| Compound | Space group | System | Theory | Remark | Result |
|---|---|---|---|---|---|
| CrBe8Sn4Si3P16 | I-4 | - | DFT (r2SCAN) | - | mass per unit volume 3.34 g/cc; energy relative to the most stable decomposition products 60 meV per atom; E$_{coh}$ per atom 3.91 eV per atom |
| Al$_{2}$Fe$_{3}$Si$_{3}$ | P$\bar{1}$ | (010) face | RPBE | on (010), next to Fe | RPBE activation energy for CH$_{4}$ dissociation from the gas phase 0.912 eV; DFT-RPBE transition state energy for dissociative chemisorption of CH$_{4}$ 0.91 eV |
| Fe$_{14}$VGe | Cmmm | - | DFT (r2SCAN) | - | calculated E$_{gap}$ 0.00 eV |
| monoclinic Pt$_{2}$LaGe$_{2}$ | P2$_{1}$/c | (21$\bar{2}$) face | DFT (r2SCAN) | - | vacuum work function 4.04 eV |
| CoTa$_{2}$Si$_{2}$ | C2/m | (31$\bar{1}$) face | DFT (r2SCAN) | - | ΔE$_{ads}$ of undissociated H$_{2}$O at the r²SCAN level -0.96 eV |
| CeNi2Cu2Al | Cmmm | - | DFT (r2SCAN) | - | mass per unit volume 7.66 g/cc; energy relative to the most stable decomposition products 23 meV per atom; E$_{coh}$ per atom 4.46 eV per atom; electronic density of states at the Fermi level N(E$_{F}$) 0.94 per eV per atom |
| V$_{2}$GeN | P6$_{3}$/mmc | - | DFT (r2SCAN) | - | heat of formation -0.81 eV per atom |
| Zn$_{4}$Rh$_{2}$Li$_{3}$ | P$\bar{3}$m1 | - | DFT (r2SCAN) | - | shear modulus 36 GPa; Young's modulus (Y) 95 GPa |
| D022 titanium trialuminide | I4/mmm | interstitial cobalt atom (Co$_{i}$) | DFT (r2SCAN) | - | binding energy of a single interstitial Co atom -0.97 eV; volume change on inserting one Co atom 14.4 Å3; net cell magnetic moment change ΔM for one added Co atom 0.00 μ_B |
| danburite (CaSi$_{2}$B$_{2}$O$_{8}$) | - | interstitial arsenic atom (As$_{i}$) | the study of a defect (r2SCAN, against HSE06's band edges) | - | defect formation energy at mid-gap under the most favorable growth conditions 5.98 eV; interstitial formation energy at mid-gap (elemental reference) 5.98 eV |
| Y$_{2}$Ba$_{2}$O$_{5}$ | C2/m | substitutional tin impurity at the yttrium site (Sn$_{Y}$) | the study of a defect in HSE06 (with r2SCAN's lattice and size correction) | - | donor level below the CBM (HSE06) 1.18 eV; defect acceptor charge transition level (CTL) relative to E$_{V}$ from the HSE06 hybrid functional 3.18 eV; ionisation energy of the defect's deepest level with respect to the nearer band edge (HSE06) 1.18 eV |
| Ca3Al2O6 | P1 | - | hybrid DFT (HSE06) | - | calculated E$_{g}$^dir 5.46 eV |